We ran r2SCAN with HSE06 band edges on a praseodymium substitutional on aluminum in orthorhombic Al<sub>5</sub>As<sub>3</sub>S<sub>3</sub> (Pmm2, No. 25) (Wyckoff site 2g, x = 0, y = 0.35, z = 0.03) (remark: 4f levels left out) and found that its transition level above valence band (+1/0) is 0.07 eV and its transition level below conduction band (+1/0) is 2.23 eV.
We ran DFT (r2SCAN) on a self-trapped electron in MoO3 (Pna21) (remark: no self-trapped carrier was found) and found that its trapping energy is 0.00 eV.
We ran r2SCAN+U on a learned potential's paths on Ni vacancy hopping in LTO La2NiO4 (ion charge: 2, path: the easiest) and found that its migration barrier is 4.40 eV.
We ran r2SCAN+rVV10 with HSE06 band edges on Br vacancy in Ba3InSe4Br (I4/mcm) (in the growth that favours it most) and found that its formation energy with Fermi level in mid gap is 0.67 eV.